Compound & System & Theory & Remark & ε(+4/+2) − E$_{VBM}$ (monoclinic HfO$_2$) [eV] \\
\hline
an O vacancy with added 2 H near the interface of monoclinic HfO2(001) on amorphous SiO2 & 6.2 Å into the amorphous SiO2 from interface 1 & r2SCAN meta-GGA & one site in one model; a metastable level in HSE06; the passivant doesn't stay bonded at the defect; includes a wider rearrangement of the stack; an unsure charge correction; its depth differs with its charge; the same calculation in HSE06 missed its lab check & 3.12 \\